{"compound": "anatase TiO2 with 2 Zn for Ti and 4 Sb for Ti in 12 formula units", "system": "lowest arrangement found, stress-free, space group Cc", "method": "r2SCAN+rVV10", "remark": "not checked against measurements", "Ti effective coordination number": 5.7, "largest titanium shift from the ideal position [Å]": 0.10, "average Sb–ligand bond length [Å]": 1.966, "d_min of Sb bonds [Å]": 1.944, "Sb effective coordination number": 6, "largest antimony shift from the ideal position [Å]": 0.03}
{"compound": "(110) superlattice composed of the perovskites SrTiO3 and SrHfO3", "system": "m = 1 and n = 3 cation layers, stress σ = 0, P21", "method": "r2SCAN+rVV10", "remark": "not checked against measurements", "Ti effective coordination number": 5.3, "largest titanium shift from the ideal position [Å]": 0.16, "average Hf–ligand bond length [Å]": 2.071, "d_min of Hf bonds [Å]": 2.057, "Hf effective coordination number": 6, "largest hafnium shift from the ideal position [Å]": 0.05}